Simulation summary

Hf2MoPt (Fm-3m)
functional: SCAN
enthalpy of formation: -0.8 eV atom⁻¹